First-principles data

When La substituting for Y in Y3Sc2Sb3 [P63/mcm] (16.7% La) is calculated with r2SCAN, the density of electronic states g(E) within roughly 0.4 eV on either side of the Fermi level is 0.802 states/eV per atom.

When P_As (site 1 of 2) in orthorhombic In5N2As3 [Imm2] (1 in 9) is calculated with PBEsol (remark: doubtful: it relaxed to a cell whose proportions differ from the given one's by over 8%), the density of electronic states g(E) within roughly 0.4 eV on either side of the Fermi level is 0.063 states/eV per atom.

We ran r2SCAN on neutral V_Al (site 3 of 3) in trigonal MgLa3Al2 [P-3m1] (48-atom cell) and found that its density of electronic states g(E) within roughly 0.4 eV on either side of the Fermi level is 0.753 states/eV per atom.

When Pd_Mo in A15 Mo3Pt [Pm-3n] (4.17% Pd) is calculated with optPBE-vdW (remark: doubtful), the density of electronic states g(E) within roughly 0.4 eV on either side of the Fermi level is 0.953 states/eV per atom.

We ran optB86b-vdW on Te substituting for P in In4N2PAs [P3m1] (1 in 4) and found that its density of electronic states g(E) within roughly 0.4 eV on either side of the Fermi level is 0.114 states/eV per atom.

We ran r2SCAN+SOC on Zr_Ti (site 2 of 3) in hexagonal HfTi6SiC4 [P-6m2] (1 in 24) and found that its density of electronic states g(E) within roughly 0.4 eV on either side of the Fermi level is 0.430 states/eV per atom.

When neutral V_Pd (next to 4 Hf and 8 Pd) in tetragonal HfFePd6 [P4/mmm] (32-atom cell) is calculated with LDA, the density of electronic states g(E) within roughly 0.4 eV on either side of the Fermi level is 0.726 states/eV per atom, the spin polarisation near the Fermi level is -35.42 %, the total spin magnetic moment of the cell is 16.93 Bohr magnetons and the largest local magnetic moment (spin contribution) is 3.318 Bohr magnetons.

We ran PBEsol on neutral B_i in orthorhombic Mn [Cmcm] (24-atom cell) and found that its density of electronic states g(E) within roughly 0.4 eV on either side of the Fermi level is 1.217 states/eV per atom.

When a neutral C vacancy (next to 3 Ti and 3 W) in Ti4WC4N [R-3m] (40-atom cell) is calculated with PBEsol, the density of electronic states g(E) within roughly 0.4 eV on either side of the Fermi level is 0.303 states/eV per atom.

We ran r2SCAN+rVV10 on Pt substituting for Ni in HfNiSi2 [P4/nmm] (1 in 8) and found that its density of electronic states g(E) within roughly 0.4 eV on either side of the Fermi level is 0.556 states/eV per atom.

We ran optB88-vdW on neutral Sr_i in rhombohedral Sr3Rh2Zn [R-3c] (24-atom cell) (remark: doubtful: the average over energy may be far from the value at the Fermi level itself, and can even change the other way) and found that its density of electronic states g(E) within roughly 0.4 eV on either side of the Fermi level is 0.507 states/eV per atom.

We ran r2SCAN+rVV10 on neutral Co_B in tetragonal Ti3Co5B2 [P4/mbm] (40-atom cell) and found that its density of electronic states g(E) within roughly 0.4 eV on either side of the Fermi level is 0.497 states/eV per atom.